GeSiC (Imm2, #44), -1% equibiaxial strain in (001) | GFN1-xTB (tight binding) | DOS near E<sub>F</sub> (about ±0.2 eV): 0.072 states/eV per atom | total energy per atom referenced to zero strain: 2.167 meV atom⁻¹ | average in-plane stress (tensile positive): -2.147 GPa
Zr<sub>2</sub>CrN (P6<sub>3</sub>/mmc, #194) | PBEsol | DOS near E<sub>F</sub> (about ±0.2 eV): 0.610 states/eV per atom | DOS spin polarization near E<sub>F</sub>: -0.73 % | max. atomic spin moment m<sub>s</sub>: 2.254 Bohr magnetons
ZrWTe<sub>8</sub> (P422, #89), +1.6% [110] uniaxial strain | PBEsol | DOS near E<sub>F</sub> (about ±0.2 eV): 0.290 states/eV per atom | total energy per atom referenced to zero strain: 1.559 meV atom⁻¹ | longitudinal stress in uniaxial tension (+) or compression (−): 1.074 GPa
body-centered cubic V | LDA | DOS near E<sub>F</sub> (about ±0.2 eV): 1.658 states/eV per atom | mean carrier speed at the Fermi energy: 4.264 10⁵ m/s | modulus of rigidity (Hill average): 24.06 GPa | isotropic Young's modulus in the Voigt–Reuss–Hill (VRH) scheme: 69.51 GPa | C<sub>11</sub>: 313.9 GPa | C<sub>12</sub>: 157.7 GPa [experiment: shear modulus = 46.6 GPa (low reliability), Young's modulus = 127.6 GPa (A2), C11 = 232 GPa (bcc), C12 = 120.17 GPa (bcc, single crystal, 300 K)]